GGA-PBE run on Ni3CdN(1 1 1) slab (Pm-3m), nonmagnetic calculation finished: surface energy = 1.38 J m-2
r²SCAN+rVV10 run on TlF (P4/nmm), (111) surface finished: surface energy = 0.28 J m-2
r²SCAN run on Sm2Ti2O7 (Fd-3m), (331) surface, another cut finished: surface energy = 1.24 J m-2
r²SCAN run on PdPt4SnP(0 0 1) slab (P4/mmm) finished: surface energy = 0.92 J m-2
GGA-PBE run on ThNi(1 1 1) slab (Pnma), nonmagnetic calculation finished: surface energy = 1.31 J m-2
r²SCAN+rVV10 run on LaAgC (C2/m), (110) surface finished: surface energy = 0.55 J m-2
GGA-PBE run on BaNi(11-20) slab (P63/mmc), nonmagnetic calculation finished: surface energy = 0.54 J m-2
r²SCAN+rVV10 run on BaInSiH(0001) slab (P3m1) (remark: may be polar) finished: surface energy = 0.75 J m-2
GGA-PBE run on YZrOs4(10-10) slab (P-3m1) finished: surface energy = 2.35 J m-2
r²SCAN run on SrBeSi (P63/mmc), (0001) surface finished: surface energy = 1.18 J m-2
r²SCAN run on PtBe (Pm-3m), (100) surface finished: surface energy = 1.66 J m-2
r²SCAN run on ThRuAl(11-21) slab (P-62m) finished: surface energy = 1.37 J m-2
r²SCAN+rVV10 run on LiBa2I5(2 1 1) slab (I4/mcm) (remark: perhaps lowered by a distortion) finished: surface energy = 0.27 J m-2
r²SCAN run on Li4PtIn(20-21) slab (P6/mmm) finished: surface energy = 0.76 J m-2
r²SCAN+rVV10 run on La3YSb2(1 1 1) slab (P-4m2) finished: surface energy = 0.89 J m-2
r²SCAN run on cubic Laves phase NaPt2(3 1 1) slab finished: surface energy = 1.43 J m-2
r²SCAN run on Ir5Ga4Sn (I4mm), (001) surface finished: surface energy = 0.68 J m-2
r²SCAN run on K7NaSc8Cl16F16(0 0 1) slab (Fmm2) finished: surface energy = 0.24 J m-2
r²SCAN run on Nb3Ru2CuSn3(0 1 1) slab (Imm2) (remark: may be polar) finished: surface energy = 2.05 J m-2
GGA-PBE run on BaRh3B2(10-10) slab (P6/mmm) finished: surface energy = 1.10 J m-2
r²SCAN run on Mg3PdGe4O12 (P1), (010) surface finished: surface energy = 1.39 J m-2
r²SCAN run on Lu5Ir3(11-22) slab (P63/mcm) finished: surface energy = 1.23 J m-2
r²SCAN+rVV10 run on CeMgNi4(1 0 0) slab (F-43m), nonmagnetic calculation finished: surface energy = 1.92 J m-2
r²SCAN+rVV10 run on CsInZr2O6(0001) slab (P-31m) finished: surface energy = 0.30 J m-2
GGA-PBE run on BaY2Au3Si3(0001) slab (P-6m2), same orientation, cut at a different position finished: surface energy = 0.91 J m-2
GGA-PBE run on LaAl2Ge2(11-20) slab (P-3m1) finished: surface energy = 0.86 J m-2
r²SCAN run on BaPt2As2 (P4/mmm), (111) surface finished: surface energy = 0.44 J m-2
r²SCAN run on AcInGe (P3m1), (10-11) surface finished: surface energy = 0.67 J m-2
r²SCAN run on AcGaSi (P213), (110) surface finished: surface energy = 0.91 J m-2
GGA-PBE run on BaIr2Al2(1 0 3) slab (P4/nmm) finished: surface energy = 1.03 J m-2
GGA-PBE run on LiLaSn(1 1 0) slab (F-43m) finished: surface energy = 0.57 J m-2
r²SCAN run on RbYNi4As4 (P4/nmm), (001) surface, another cut, no spin finished: surface energy = 0.53 J m-2